Calculated properties

At the HSE06 level, RhIn3 [P42/mnm] (r2SCAN structure) shows a G/A (ballistic) across (001) of 0.205 ×10¹⁵ S/m², a G/A (ballistic) across (100) of 0.170 ×10¹⁵ S/m², a G/A (ballistic) across (110) of 0.160 ×10¹⁵ S/m², a G/A (ballistic) across (101) of 0.181 ×10¹⁵ S/m² and a G/A (ballistic) across (111) of 0.177 ×10¹⁵ S/m².
At the LAK level, YRhGe [Pnma] (r2SCAN structure, axes b < a < c) shows a G/A (ballistic) across (111) of 0.354 ×10¹⁵ S/m².